Simulation summary

| Formula | Case | Method | Remark | Segregation energy from a substitutional site in bulk Mo (negative if bound) [eV] |
|---|---|---|---|---|
| Ge at the Σ5 (001) twist GB in bcc Mo | replacing the least crowded molybdenum atom, one solute atom for every 0.99 nm² | r²SCAN | this method missed its lab check | -0.30 |
| Si at the coincidence interface of Mo(110) with TiN(001) | most stable interstitial site, one solute atom per 0.84 nm², matched at 12:10 surface cells, rotated by 26.2°, TiN strained by -1.9% and -4.1% | r²SCAN | not checked against measurements; an idealized interface, with no sites tried inside the TiN | -1.51 |